Relaxed structures from a DFT study of interstitial O near the interface of amorphous HfO2 on amorphous In3GaZn2O8

They can include metastable forms and reference structures, such as a clean host or a free molecule. Learned potentials proposed many of the starting structures, and made any amorphous part.

A periodic cell (Ga10Hf40In30O161Zn20, charge -2), relaxed in r2SCAN:
261
Lattice="11 0 0 0 11 0 0 0 26.6804" pbc="T T T"
In 1.814 9.223 0.236
O 4.305 5.727 0.318
O 4.894 0.116 0.529
Ga 0.779 4.106 0.779
O 3.584 8.288 0.754
In 9.595 1.785 0.936
O 10.399 5.374 0.858
Zn 5.202 1.934 1.125
O 0.457 7.736 1.146
O 6.972 5.344 1.408
Zn 6.903 7.452 1.439
O 7.099 9.693 1.423
O 8.861 7.417 1.561
O 0.575 2.591 1.916
In 9.892 9.276 1.948
O 0.905 10.169 1.865
In 1.94 0.947 2.011
O 1.835 5.089 2.042
In 4.97 9.61 2.022
In 3.72 6.524 2.113
In 8.86 5.296 2.336
O 9.406 0.284 2.395
O 3.523 2.241 2.366
Ga 0.758 6.547 2.571
O 9.111 3.179 2.671
Zn 6.066 4.257 2.732
O 6.165 2.333 2.785
O 5.435 7.642 2.865
Zn 7.539 10.91 2.874
O 3.294 10.514 3.002
Zn 2.939 3.829 3.274
O 2.245 7.32 3.362
O 4.491 5.051 3.518
O 10.36 6.077 3.683
Zn 4.54 1.146 3.765
O 5.847 10.66 3.811
Zn 7.753 2.429 3.909
In 1.901 9.277 3.867
In 10.921 3.183 3.964
O 10.854 8.974 3.979
O 8.4 9.355 3.963
O 7.562 5.312 4.075
O 0.711 1.178 4.258
In 10.026 10.867 4.574
In 9.232 7.582 4.705
O 1.788 3.802 4.84
In 5.672 6.462 4.762
O 8.258 0.849 4.896
O 3.585 1.306 5.425
In 6.782 9.6 5.41
O 9.75 3.714 5.591
O 7.237 7.597 5.604
O 7.004 3.009 5.67
Ga 7.969 4.612 5.798
O 3.815 6.774 5.877
O 2.063 9.197 5.963
In 1.615 1.306 6.196
In 2.573 5.113 6.275
O 6.163 5.267 6.413
O 4.869 9.573 6.511
O 10.812 0.024 6.563
O 9.963 8.012 6.602
Ga 4.309 0.323 6.802
In 7.673 1.389 6.849
Ga 3.494 8.339 6.753
Zn 5.435 3.435 6.889
Zn 0.439 9.162 7.007
O 7.61 10.326 7.193
O 5.614 1.449 7.42
O 8.728 5.352 7.378
O 0.968 5.516 7.48
O 3.721 4.009 7.564
In 10.486 3.983 7.631
O 2.791 0.389 7.847
O 0.852 2.315 7.907
Ga 9.084 7.099 7.881
O 9.065 2.277 8.083
Zn 6.472 5.984 8.123
O 3.004 8.048 8.547
In 10.349 0.548 8.554
O 6.343 3.967 8.832
O 7.513 7.566 8.77
O 0.584 9.721 8.925
Zn 1.348 6.62 9.028
In 7.063 9.717 9.098
Zn 2.135 2.064 9.348
O 10.334 6.995 9.257
Zn 5.427 1.281 9.401
In 2.688 9.978 9.453
In 4.361 4.402 9.565
O 4.935 10.357 9.624
O 5.335 6.346 9.741
O 9.113 9.993 9.742
O 7.286 1.065 9.757
In 8.019 3.264 9.767
O 10.005 4.225 9.78
O 4.015 2.403 9.931
O 2.684 5.597 10.185
Ga 10.532 8.74 10.273
O 10.448 1.209 10.505
In 3.74 7.346 10.608
O 2.299 0.524 10.747
Ga 9.766 5.89 10.773
O 1.23 7.782 10.777
In 6.987 7.054 11.004
O 1.65 3.006 11.165
O 7.979 5.244 11.178
O 6.615 9.084 11.153
In 8.59 0.516 11.282
O 9.147 7.643 11.346
In 10.614 3.038 11.607
O 3.465 9.126 11.575
Ga 5.111 10.1 11.589
Zn 0.76 0.363 11.847
O 8.499 2.661 11.786
In 3.555 1.928 11.96
O 4.039 4.063 12.109
In 2.039 4.838 12.076
O 10.836 9.663 12.072
O 10.853 5.222 12.163
O 5.415 0.869 12.258
O 5.258 6.802 12.452
In 1.376 8.314 12.791
Zn 8.091 4.223 12.911
In 9.134 8.758 13.116
O 8.084 10.657 13.066
O 10.796 1.476 13.15
Ga 4.987 5.143 13.214
O 2.249 6.452 13.448
O 2.595 0.972 13.576
O 5.181 9.825 13.657
O 6.411 4.15 13.768
O 1.209 3.87 13.931
O 10.688 7.537 13.928
Zn 5.81 7.997 13.949
O 7.674 7.655 14.031
Hf 6.345 0.4 14.213
O 9.264 4.609 14.4
Hf 0.077 5.621 14.379
Zn 3.374 10.354 14.358
Zn 9.762 0.686 14.687
Hf 1.164 2.013 14.689
O 2.256 8.759 14.692
O 4.332 5.312 14.971
O 5.217 1.941 15.071
O 8.054 0.445 15.408
Hf 3.107 6.952 15.383
O 0.456 10.907 15.378
Zn 8.315 6.717 15.537
O 10.417 2.393 15.682
Hf 5.829 3.916 15.739
O 4.879 7.963 15.669
O 1.524 5.808 15.949
O 2.455 2.391 16.214
O 10.033 5.976 16.249
O 5.806 10.753 16.15
O 3.09 10.748 16.299
O 7.499 2.83 16.361
Hf 9.279 3.886 16.405
O 6.957 5.47 16.357
Hf 1.357 9.735 16.679
Hf 4.333 1.234 16.83
O 7.647 7.958 17.026
Hf 5.803 8.933 17.184
Hf 7.792 0.95 17.328
O 4.664 3.418 17.313
O 2.481 7.835 17.297
O 10.79 8.306 17.39
O 0.119 4.104 17.604
Hf 0.637 6.436 17.694
O 9.479 10.704 17.665
Hf 2.006 3.334 17.899
O 8.63 4.664 18.193
O 5.938 1.292 18.297
O 9.223 2.086 18.275
Hf 7.089 6.032 18.326
Hf 9.027 8.827 18.336
O 5.306 7.401 18.425
O 4.49 9.906 18.515
O 7.215 10.043 18.503
O 1.281 10.677 18.477
O 3.356 1.903 18.663
O 2.185 5.176 18.744
O 0.891 2.142 19.117
Hf 10.479 0.574 19.243
O 5.971 4.835 19.305
Hf 5.235 3.022 19.435
Hf 10.04 3.686 19.44
Hf 3.605 8.165 19.383
O 10.676 5.877 19.508
O 8.35 7.199 19.476
O 1.486 7.724 19.743
O 9.995 9.499 20.01
Hf 5.892 10.711 20.028
Hf 2.494 0.695 20.088
O 6.825 2.473 20.491
O 4.514 1.055 20.712
O 9.825 1.95 20.716
O 8.696 4.517 20.714
Hf 1.526 5.782 20.656
O 3.63 6.595 20.662
O 2.717 9.726 20.73
O 5.079 9.057 20.913
O 0.635 0.192 21.009
O 0.473 4.005 21.042
O 4.285 3.717 21.127
Hf 9.291 6.354 21.153
Hf 0.707 9.086 21.201
O 7.337 10.676 21.358
O 2.288 1.947 21.708
O 0.101 6.988 21.879
Hf 7.486 3.505 22.003
Hf 0.304 2.155 22.11
O 8.034 7.629 22.068
Hf 4.404 5.519 22.231
O 6.412 5.227 22.364
O 2.257 5.651 22.538
Hf 3.911 9.159 22.614
Hf 8.25 9.547 22.63
Hf 4.143 2.174 22.651
O 1.976 8.571 22.82
O 10.263 9.398 22.801
O 4.169 0.062 23.112
O 8.849 5.38 23.072
O 6.178 2.363 23.228
O 8.905 2.631 23.264
O 4.833 7.395 23.275
O 4.024 4.072 23.607
O 0.605 0.696 23.73
O 0.433 3.277 23.816
Hf 7.25 6.624 23.816
Hf 1.349 6.878 23.841
O 7.329 8.687 24.215
O 8.648 10.948 24.203
O 3.232 1.905 24.571
Hf 9.719 4.224 24.559
Hf 7.523 1.703 24.67
Hf 10.513 10.261 24.718
O 6.139 0.171 24.927
O 10.932 5.919 24.904
O 3.752 9.213 24.874
O 5.744 5.764 24.974
O 2.808 6.315 25.031
Hf 4.116 0.162 25.287
Hf 1.166 1.908 25.297
O 0.598 8.503 25.258
O 8.017 3.537 25.454
O 8.415 6.301 25.466
Hf 3.851 4.282 25.591
Hf 4.506 7.379 25.607
Hf 7.32 9.9 26.083
O 10.818 0.585 26.192
O 10.582 3.116 26.195
O 5.309 3.13 26.307
O 2.133 3.552 26.308
Zn 6.723 4.672 26.325
O 9.304 9.185 26.252
O 2.325 0.32 26.408
Hf 10.026 7.121 26.371
O 6.151 8.183 26.419
O 7.935 0.978 26.576

A periodic cell (Ga10Hf40In30O161Zn20, charge -2), relaxed in r2SCAN:
261
Lattice="11 0 0 0 11 0 0 0 26.6804" pbc="T T T"
In 1.87 9.167 0.21
O 4.36 5.68 0.326
O 4.222 0.157 0.559
O 3.647 8.257 0.722
Ga 0.817 4.086 0.774
In 9.59 1.815 0.938
O 10.494 5.436 0.943
Zn 4.931 1.869 1.109
O 0.507 7.772 1.166
O 6.83 9.809 1.301
O 6.982 5.344 1.446
Zn 6.906 7.518 1.478
O 8.868 7.46 1.584
O 0.93 10.318 1.651
In 10.023 9.306 1.907
O 0.505 2.66 1.991
O 1.927 5.071 1.99
In 4.82 9.662 2.039
In 3.753 6.514 2.093
In 8.866 5.336 2.344
O 9.386 0.275 2.401
In 1.773 0.976 2.471
O 3.419 2.231 2.499
Zn 5.899 4.162 2.471
Ga 0.771 6.479 2.506
O 6.069 2.284 2.712
O 9.02 3.217 2.694
Zn 7.517 10.823 2.783
O 5.425 7.677 2.863
O 3.19 10.449 3.201
Zn 2.93 3.891 3.336
O 2.258 7.234 3.36
O 4.55 5.051 3.511
O 10.455 5.992 3.692
Zn 4.555 1.187 3.83
Zn 7.658 2.381 3.842
O 5.815 10.685 3.774
O 10.868 9.033 3.935
O 8.361 9.323 3.947
In 10.855 3.368 3.986
In 1.922 9.103 4.052
O 7.824 5.681 4.22
O 0.609 1.266 4.31
In 9.952 10.855 4.59
In 9.086 7.502 4.675
In 5.681 6.521 4.761
O 8.169 0.828 4.894
O 1.756 3.866 4.875
O 3.52 1.355 5.447
In 6.757 9.708 5.423
O 6.993 3.074 5.576
O 9.727 3.731 5.662
O 7.087 7.727 5.732
Ga 7.987 4.654 5.813
O 3.814 6.821 5.889
O 2.023 9.121 6.105
In 1.555 1.357 6.235
In 2.546 5.183 6.3
O 6.165 5.288 6.388
O 9.898 8.009 6.538
O 4.829 9.655 6.536
O 10.778 0.033 6.566
Ga 4.258 0.389 6.835
In 7.651 1.476 6.833
Ga 3.537 8.355 6.838
Zn 5.416 3.493 6.864
Zn 0.352 9.153 7.048
O 7.599 10.417 7.217
O 5.588 1.523 7.394
O 8.691 5.381 7.428
O 0.952 5.567 7.521
O 3.706 4.062 7.559
In 10.472 4.032 7.679
O 2.741 0.436 7.875
O 0.811 2.352 7.936
Ga 9.053 7.141 7.878
O 9.037 2.317 8.095
Zn 6.464 6.025 8.101
In 10.295 0.569 8.563
O 3.038 8.07 8.617
O 6.33 3.988 8.816
O 7.493 7.612 8.781
O 0.553 9.745 8.94
Zn 1.34 6.659 9.074
In 7.034 9.759 9.095
O 10.303 7.037 9.253
Zn 5.418 1.331 9.392
Zn 2.106 2.082 9.368
In 2.661 10 9.472
In 4.352 4.429 9.559
O 4.91 10.412 9.623
O 5.341 6.358 9.735
O 7.266 1.112 9.773
In 7.998 3.305 9.784
O 9.999 4.254 9.802
O 9.085 10.023 9.755
O 3.995 2.433 9.928
O 2.689 5.632 10.208
Ga 10.504 8.768 10.291
O 10.432 1.234 10.51
In 3.773 7.361 10.646
O 2.284 0.548 10.763
Ga 9.762 5.923 10.781
O 1.188 7.803 10.788
In 6.989 7.082 10.991
O 6.574 9.101 11.136
O 1.638 3.03 11.172
O 7.973 5.269 11.18
In 8.57 0.551 11.29
O 9.133 7.669 11.361
In 10.605 3.062 11.623
O 3.443 9.15 11.58
Ga 5.09 10.134 11.588
O 8.491 2.689 11.797
Zn 0.743 0.385 11.854
In 3.553 1.951 11.963
O 4.037 4.079 12.116
In 2.038 4.857 12.084
O 10.823 9.687 12.089
O 10.849 5.25 12.171
O 5.408 0.892 12.264
O 5.257 6.815 12.451
In 1.373 8.335 12.796
Zn 8.091 4.255 12.918
In 9.134 8.779 13.137
O 8.057 10.661 13.054
O 10.793 1.497 13.158
Ga 4.986 5.156 13.22
O 2.262 6.477 13.443
O 2.599 0.99 13.578
O 5.175 9.837 13.647
O 6.411 4.163 13.768
O 1.212 3.889 13.934
O 10.691 7.558 13.94
Zn 5.815 8.015 13.947
O 7.676 7.667 14.042
Hf 6.351 0.401 14.212
O 9.269 4.622 14.401
Hf 0.079 5.641 14.386
Zn 3.375 10.368 14.354
Zn 9.78 0.7 14.701
Hf 1.177 2.032 14.691
O 2.26 8.771 14.696
O 4.338 5.317 14.977
O 5.228 1.942 15.071
O 8.072 0.432 15.406
Hf 3.12 6.964 15.383
O 0.473 10.919 15.376
Zn 8.32 6.724 15.547
O 10.428 2.402 15.681
Hf 5.841 3.915 15.739
O 4.894 7.971 15.669
O 1.533 5.825 15.94
O 5.821 10.742 16.138
O 2.468 2.397 16.215
O 7.513 2.825 16.35
O 10.042 5.982 16.253
O 3.104 10.747 16.297
Hf 9.288 3.891 16.401
O 6.968 5.466 16.363
Hf 1.368 9.734 16.67
Hf 4.349 1.225 16.826
O 7.668 7.957 17.036
Hf 5.825 8.933 17.186
Hf 7.817 0.943 17.324
O 4.681 3.415 17.316
O 2.503 7.837 17.296
O 10.81 8.305 17.395
O 0.142 4.107 17.596
Hf 0.658 6.438 17.696
O 9.501 10.687 17.672
Hf 2.025 3.33 17.906
O 8.643 4.657 18.19
O 5.958 1.277 18.272
O 9.249 2.08 18.254
Hf 7.093 6.021 18.336
O 5.324 7.38 18.41
Hf 9.05 8.81 18.356
O 4.52 9.898 18.515
O 7.245 10.04 18.513
O 1.307 10.675 18.466
O 3.376 1.89 18.661
O 2.212 5.175 18.738
O 0.905 2.14 19.118
Hf 10.508 0.561 19.235
O 6.002 4.802 19.326
Hf 5.261 2.985 19.42
Hf 10.055 3.682 19.421
Hf 3.629 8.155 19.37
O 10.69 5.882 19.495
O 8.357 7.179 19.48
O 1.513 7.712 19.738
O 10.022 9.471 20.037
Hf 2.528 0.667 20.086
Hf 5.952 10.703 20.051
O 6.852 2.382 20.463
O 4.541 1.029 20.703
O 9.826 1.937 20.697
O 8.712 4.487 20.714
Hf 1.557 5.78 20.652
O 3.667 6.596 20.669
O 2.754 9.699 20.727
O 5.137 9.034 20.886
O 0.667 0.176 20.986
O 0.485 4.021 21.011
O 4.328 3.663 21.12
Hf 9.328 6.329 21.145
Hf 0.757 9.069 21.222
O 7.385 10.641 21.4
O 2.313 1.93 21.699
O 0.144 6.962 21.885
Hf 7.513 3.419 21.976
Hf 0.312 2.166 22.065
O 8.106 7.627 22.067
Hf 4.452 5.461 22.203
O 6.466 5.146 22.355
O 2.308 5.59 22.518
Hf 4.17 2.13 22.642
Hf 3.997 9.062 22.599
Hf 8.373 9.544 22.653
O 2.057 8.496 22.82
O 10.383 9.397 22.852
O 4.179 0.005 23.069
O 8.898 5.386 23.054
O 6.204 2.27 23.222
O 4.988 7.29 23.214
O 8.912 2.615 23.271
O 0.446 0.803 23.619
O 4.075 4.019 23.6
O 0.443 3.324 23.783
Hf 7.281 6.587 23.777
Hf 1.39 6.804 23.845
O 7.397 8.658 24.19
O 8.697 10.893 24.271
O 3.232 1.876 24.586
Hf 9.7 4.231 24.558
Hf 7.552 1.643 24.697
O 3.983 9.071 24.769
Hf 10.751 10.257 24.771
O 10.996 5.84 24.941
O 5.808 5.675 24.966
O 2.89 6.253 25.009
O 6.092 0.136 25.09
Hf 4.007 0.054 25.191
Hf 1.118 1.959 25.194
O 0.584 8.332 25.245
O 8.486 6.238 25.447
O 8.018 3.488 25.465
O 1.931 10.74 25.473
Hf 3.867 4.241 25.581
Hf 4.622 7.298 25.595
Hf 7.408 9.838 26.005
O 10.771 0.741 26.162
O 10.597 3.215 26.207
O 2.168 3.473 26.321
Zn 6.764 4.645 26.346
O 9.418 9.203 26.305
O 5.3 3.135 26.407
Hf 10.082 7.101 26.351
O 6.3 8.06 26.36
O 7.956 0.96 26.595

A periodic cell (Ga10Hf40In30O161Zn20), relaxed in r2SCAN:
261
Lattice="11 0 0 0 11 0 0 0 26.6804" pbc="T T T"
In 1.72 9.241 0.241
O 4.364 5.715 0.297
O 5.068 10.978 0.499
Ga 0.826 4.054 0.731
O 3.466 8.249 0.683
O 10.509 5.379 0.915
In 9.622 1.808 0.964
Zn 5.067 1.837 1.069
O 0.406 7.77 1.103
O 7.007 5.292 1.431
Zn 6.901 7.386 1.438
O 7.401 9.63 1.482
O 8.86 7.321 1.568
In 9.61 9.36 1.803
O 0.574 2.591 1.914
O 1.959 5.021 1.946
O 0.699 10.2 1.88
In 1.879 0.938 1.95
In 3.628 6.487 2.043
In 4.865 9.49 1.958
Zn 7.217 0.394 2.287
Ga 0.748 6.423 2.348
O 3.561 2.147 2.398
Zn 5.894 4.082 2.374
In 8.876 5.267 2.362
O 9.227 0.369 2.5
O 6.426 2.254 2.49
O 5.323 7.568 2.694
O 9.129 3.191 2.764
O 3.131 10.405 2.905
Zn 2.993 3.773 3.285
O 2.107 7.322 3.262
O 4.579 4.975 3.424
O 5.772 10.729 3.546
O 10.601 5.806 3.647
In 1.556 9.241 3.685
Zn 4.223 0.859 3.823
O 10.321 9.041 3.883
Zn 7.732 2.435 3.961
In 10.971 3.361 3.996
O 0.648 1.261 4.276
O 7.973 5.724 4.272
In 9.932 0.066 4.549
O 6.865 8.16 4.493
In 5.612 6.469 4.64
O 1.847 3.905 4.798
In 9.552 7.254 4.773
O 8.009 0.713 4.964
In 6.604 10.036 5.376
O 3.48 1.338 5.482
O 7.889 8.218 5.602
O 7.038 3.139 5.656
O 9.78 3.691 5.657
O 3.756 6.893 5.681
O 1.895 9.361 5.733
Ga 8.076 4.699 5.85
In 1.52 1.175 6.228
In 2.553 5.234 6.24
O 6.288 5.529 6.353
O 4.745 9.722 6.393
O 10.657 0.02 6.546
Ga 3.353 8.478 6.526
O 10.226 7.809 6.649
Ga 4.234 0.438 6.918
Zn 5.483 3.621 6.871
In 7.614 1.505 6.971
Zn 0.449 9.212 7.054
O 7.422 10.454 7.255
O 5.54 1.616 7.41
O 3.808 4.244 7.508
O 8.794 5.357 7.454
O 1 5.497 7.526
In 10.543 3.983 7.694
O 2.711 0.328 7.912
O 0.833 2.265 7.926
Ga 9.182 7.088 7.946
O 9.067 2.354 8.11
Zn 6.409 6.09 8.171
O 2.784 8.129 8.25
In 10.297 0.594 8.577
O 6.336 4.117 8.796
O 7.567 7.589 8.751
O 0.506 9.809 8.927
Zn 1.451 6.735 8.988
In 7.017 9.693 9.108
O 10.415 7.036 9.334
Zn 5.404 1.337 9.423
Zn 2.124 1.964 9.357
In 2.646 9.825 9.543
In 4.314 4.495 9.552
O 4.96 10.407 9.604
O 7.268 1.254 9.739
O 9.043 10.049 9.744
In 7.996 3.382 9.79
O 10.023 4.26 9.821
O 5.275 6.471 9.814
O 3.98 2.476 9.89
O 2.652 5.67 10.24
Ga 10.509 8.817 10.285
O 10.42 1.224 10.532
O 1.351 8.031 10.732
O 2.318 0.486 10.755
Ga 9.79 5.926 10.806
In 7.005 7.087 11.012
In 3.755 7.221 11.111
O 1.644 2.988 11.194
O 7.99 5.277 11.187
O 6.637 9.116 11.174
In 8.52 0.585 11.266
O 9.151 7.682 11.36
In 10.6 3.051 11.607
O 3.547 9.181 11.61
Ga 5.148 10.156 11.579
Zn 0.76 0.403 11.847
O 8.493 2.71 11.802
In 3.559 1.946 11.937
O 4.053 4.097 12.099
In 2.027 4.813 12.114
O 10.805 9.708 12.092
O 5.433 0.915 12.245
O 10.866 5.263 12.197
O 5.387 6.784 12.545
In 1.347 8.366 12.805
Zn 8.05 4.235 12.924
In 9.132 8.816 13.127
O 8.065 10.711 13.054
O 10.82 1.52 13.163
O 2.585 6.607 13.208
Ga 4.98 5.123 13.271
O 2.615 1.017 13.58
O 5.21 9.872 13.683
O 6.393 4.115 13.807
O 10.714 7.527 13.898
O 1.229 3.947 13.968
Zn 5.87 8.064 13.992
O 7.72 7.71 14.08
Hf 6.362 0.44 14.226
Zn 3.382 10.387 14.341
O 9.2 4.619 14.427
Hf 10.981 5.611 14.396
Zn 9.781 0.735 14.687
Hf 1.185 2.05 14.694
O 2.245 8.787 14.691
O 4.315 5.311 15.011
O 5.2 1.947 15.1
O 8.081 0.456 15.406
Hf 3.143 7.002 15.357
O 0.482 10.956 15.385
Zn 8.29 6.72 15.573
O 10.431 2.44 15.671
O 4.901 7.991 15.679
Hf 5.816 3.911 15.778
O 1.492 5.93 15.851
O 2.463 2.392 16.234
O 5.858 10.777 16.184
O 10.004 5.971 16.274
O 3.117 10.735 16.295
O 7.482 2.821 16.386
Hf 9.256 3.878 16.438
O 6.948 5.466 16.388
Hf 1.365 9.751 16.667
Hf 4.341 1.219 16.852
O 7.647 7.959 17.049
Hf 5.819 8.951 17.207
Hf 7.792 0.933 17.328
O 2.52 7.843 17.303
O 4.652 3.425 17.353
O 10.811 8.306 17.377
O 0.144 4.122 17.599
Hf 0.652 6.435 17.672
O 9.487 10.697 17.661
Hf 2.026 3.328 17.919
O 8.627 4.659 18.223
O 5.945 1.288 18.317
O 9.244 2.09 18.254
Hf 9.048 8.821 18.332
Hf 7.077 6.034 18.353
O 5.312 7.4 18.43
O 4.496 9.915 18.529
O 7.233 10.042 18.527
O 1.296 10.68 18.475
O 3.364 1.888 18.679
O 2.195 5.196 18.725
O 0.896 2.144 19.127
Hf 10.489 0.571 19.232
Hf 3.595 8.156 19.348
Hf 5.24 3.01 19.439
Hf 10.055 3.684 19.435
O 5.982 4.829 19.355
O 10.681 5.876 19.509
O 8.353 7.2 19.489
O 1.477 7.721 19.735
O 10.013 9.494 19.999
Hf 5.913 10.714 20.043
Hf 2.506 0.672 20.086
O 6.828 2.44 20.503
Hf 1.53 5.784 20.644
O 4.521 1.046 20.727
O 9.827 1.945 20.711
O 8.722 4.503 20.737
O 3.623 6.601 20.658
O 2.725 9.703 20.727
O 5.106 9.055 20.916
O 0.643 0.184 21.006
O 0.493 3.995 21.04
O 4.274 3.695 21.126
Hf 9.299 6.35 21.138
Hf 0.706 9.076 21.191
O 7.348 10.68 21.39
O 2.302 1.924 21.714
O 0.103 6.979 21.887
Hf 7.497 3.476 21.993
Hf 0.321 2.145 22.08
O 8.031 7.615 22.085
Hf 4.404 5.494 22.199
O 6.417 5.198 22.37
O 2.267 5.633 22.534
Hf 4.154 2.149 22.64
Hf 3.913 9.128 22.577
Hf 8.211 9.528 22.66
O 1.968 8.555 22.815
O 10.225 9.4 22.793
O 4.192 0.03 23.104
O 8.863 5.366 23.084
O 6.193 2.355 23.254
O 8.902 2.606 23.28
O 4.813 7.361 23.267
O 4.043 4.051 23.608
O 0.606 0.664 23.721
O 0.439 3.246 23.814
Hf 7.263 6.583 23.791
Hf 1.353 6.86 23.823
O 7.281 8.644 24.261
O 8.617 10.917 24.252
Hf 9.725 4.197 24.542
O 3.224 1.84 24.553
Hf 7.527 1.699 24.681
Hf 10.505 10.244 24.689
O 3.755 9.19 24.837
O 6.137 0.181 24.916
O 10.934 5.897 24.906
O 5.766 5.775 24.977
O 2.806 6.291 25.046
Hf 4.13 0.11 25.243
O 0.578 8.495 25.225
Hf 1.176 1.884 25.262
O 8.048 3.499 25.497
O 8.401 6.248 25.491
Hf 3.866 4.287 25.579
Hf 4.495 7.369 25.567
Hf 7.276 9.877 26.077
O 10.847 0.558 26.201
O 10.595 3.105 26.198
O 9.286 9.141 26.22
O 2.17 3.493 26.274
Zn 6.775 4.699 26.295
Hf 10.022 7.104 26.344
O 5.301 3.133 26.359
O 2.389 0.303 26.49
O 6.05 8.266 26.542
O 7.931 0.945 26.647
